Simulation summary

According to r2SCAN+rVV10, MoO2Cl2 adsorbed on a full inhibitor layer of hexafluoroacetylacetone (enol) (bound by Hhfac + NH2* → C5HO2F6* + NH3; 1.7 per nm²), less one molecule per cell, on amorphous Si3N4, surface groups: 4.3 NH2/nm² + 4.3 NH/nm² (simulation cell cross-section 1.16 nm²) (remark: one patch of a glass that a learned potential made; the slab has a lower form) has a closest O···H contact, O of the molecule to H of the surface of 2.13 Å, a closest Cl···H contact, Cl of the molecule to H of the surface of 2.42 Å, a closest Mo···N contact, Mo of the molecule to N of the surface of 2.27 Å, a vertical position of the precursor's Mo atom relative to the topmost non-hydrogen atom of the unperturbed layer, positive above of -2.0 Å and a total Bader charge of the adsorbed molecule of -0.21 e.